Simulation summary

According to r2SCAN on HSE06 geometries, an Os-for-Ga substitution (OsGa) in monoclinic gallium(III) oxide (charge +2, spin 3/2, on the Ga site with 6 O at a mean 2.00 Å, about Cs symmetry, nucleus: Ga with 6 O at 1.90 to 2.19 Å, 3.17 Å from the atom with the most spin, mean of 2 alike) has an e²qQ/h for ⁶⁹Ga of 13.0 MHz and a Voronoi spin population of the atom of 0.008 electrons.